DFT results

| Formula | Symmetry | Theory | Calculated energy gap [eV] |
|---|---|---|---|
| CsAu2Br3 | Cmcm | HSE03 | 2.30 |